Computed values

[r2SCAN] In1 P1, complex formed by indium-site magnesium and a phosphorus-on-indium antisite defect (Mg_In–P_In), charge -1, atom: P with 3 P at 2.21 to 2.26 Å, part of the defect: net Bader charge on P in the ground state = -0.02 e, Bader charge difference Δq of P (defective minus pristine crystal) = 0.80 e